Simulation summary

compound & symmetry & functional & result & experimental value \\
\hline
Cu₂BaSe₃ & No. 11 & r2SCAN meta-GGA & per-atom electron population of the occupied Ba(5p) states 6.0; EF-referenced center of mass of the occupied Ba 5p partial DOS -13.14 eV; per-atom electron population of the occupied Cu(3d) states 9.6; EF-referenced center of mass of the occupied Cu 3d partial DOS -2.65 eV; per-atom electron population of the occupied Se(4p) states 4.9; EF-referenced center of mass of the occupied Se 4p partial DOS -2.87 eV & - \\
IrZrCa & No. 129 & r2SCAN meta-GGA & E_f -0.63 eV per atom & - \\
TaNb5Sn2 & P-4m2 & r2SCAN meta-GGA & E_f -0.20 eV per atom & - \\
skutterudite RhSb₃ & - & r2SCAN meta-GGA & K0 98 GPa & bulk modulus = 95 GPa (skutterudite) \\
MnCa₂SbO₆ & No. 11 & GW (G0W0@r2SCAN) & calculated VBM–CBM gap 1.87 eV & - \\
RhLaGe₃ & No. 107 & r2SCAN meta-GGA & per-atom electron population of the occupied Ge(4s) states 1.4; EF-referenced center of mass of the occupied Ge 4s partial DOS -8.66 eV; per-atom electron population of the occupied Ge(4p) states 2.6; EF-referenced center of mass of the occupied Ge 4p partial DOS -3.44 eV & - \\
AgSeF₆ & No. 149 & r2SCAN meta-GGA & CIELAB lightness 17; a* coordinate in CIELAB color space 22; CIE 1976 b* coordinate 1; C* (CIELAB color) 22 & - \\
Cs3Zr7BCl20 & R-3c & r2SCAN+rVV10 & K0 23 GPa & - \\